According to PBEsol on HSE06 geometries, interstitial Ir in monoclinic HfO2 [P21/c] (charge 0, spin 1/2, about C1 symmetry, nucleus: Ir with 4 O at 2.07 to 2.47 Å and 4 Hf at 2.51 to 2.83 Å, part of the defect and with the most spin) (remark: transition-metal guests' couplings missed their lab check; this charge is never the stable one; much of the isotropic part may be the PAW potential's error; the PAW potential made test molecules' isotropic parts too large; the orbital term is left out, and may be large; the isotropic part lacks core polarization) has an isotropic ¹⁹³Ir hyperfine coupling a of 217 MHz.